Boltzmann equation in r²SCAN, with Nd's mass set to 300 predicts that Pb2Nd2O7 in Fd-3m (temperature: 300, mass of: Nd, mass: 300.0) has a mean lattice thermal conductivity at 300 K by the Boltzmann equation in r2SCAN, with one element's mass changed of 4.98 W/(m K), a lattice thermal conductivity in its best direction at 300 K by the Boltzmann equation in r2SCAN, with one element's mass changed of 4.98 W/(m K), a lattice thermal conductivity in its worst direction at 300 K by the Boltzmann equation in r2SCAN, with one element's mass changed of 4.98 W/(m K), a ratio of the best direction's lattice thermal conductivity to the worst's at 300 K by the Boltzmann equation in r2SCAN, with one element's mass changed of 1.00, a mean lattice thermal conductivity with one isotope of each element at 300 K by the Boltzmann equation in r2SCAN, with one element's mass changed of 5.00 W/(m K) and a mean width of the phonons, as a share of their frequency, at 300 K by the Boltzmann equation in r2SCAN, with one element's mass changed of 3.5 %.
Boltzmann equation in r²SCAN, with Lu's mass set to 45 predicts that rhombohedral AlB₂LuO₆ in R3̄ (temperature: 300, grain: 20, mass of: Lu, mass: 45.0) has a mean lattice thermal conductivity at 300 K by the Boltzmann equation in r2SCAN, with one element's mass changed of 17.85 W/(m K), a lattice thermal conductivity in its best direction at 300 K by the Boltzmann equation in r2SCAN, with one element's mass changed of 18.85 W/(m K), a lattice thermal conductivity in its worst direction at 300 K by the Boltzmann equation in r2SCAN, with one element's mass changed of 15.84 W/(m K), a ratio of the best direction's lattice thermal conductivity to the worst's at 300 K by the Boltzmann equation in r2SCAN, with one element's mass changed of 1.19, a mean lattice thermal conductivity with one isotope of each element at 300 K by the Boltzmann equation in r2SCAN, with one element's mass changed of 17.98 W/(m K) and a mean width of the phonons, as a share of their frequency, at 300 K by the Boltzmann equation in r2SCAN, with one element's mass changed of 1.0 %.